1. rhombohedral LaAlO3 [R-3c], interstitial P: r2SCAN d_min(P–O), q = +5 1.51 Å, d_min(P–O), q = +3 1.58 Å, d_min(P–O), q = +1 1.77 Å, d_min(P–O), q = -1 1.64 Å